Calculations on FeSrO4 (P2_1/c) with r²SCANh yield a theoretical band gap of 2.7 eV. Calculations on Ti2Lu2O5Se2 (R3m) with r²SCAN yield a theoretical band gap of 0.0 eV.